| Crystal | System | Functional | Calculated width of the largest electronic gap close to EF [eV] | Calculated HOMO-LUMO gap [eV] |
|---|---|---|---|---|
| spinel ZnGa2O4 | Ge_Zn center, 1 in 4 | HSE | 1.874 | 1.698 |